Computed values

| Formula | Case | Theory | Remark | pre-reactive complex energy relative to the separated reactants (free molecule and empty glass) [eV] |
|---|---|---|---|---|
| amorphous hydrogenated silicon carbonitride (a-SiCN:H) containing 39 at.% hydrogen (Si36N22C28H54 model) | reaction Si-C + H2O → Si-OH + H-C of one molecule with one Si-C bond, at one 1.89 Å bond picked for a low product, with the attacked Si bonded to 1 H, 1 N and 2 C, and the leaving C to 1 H and 3 Si at angles of 90°, 110° and 146° to the bond | r2SCAN on r2SCAN+rVV10 geometries | not checked against measurements; the glass is a bond-switching model | -0.27 |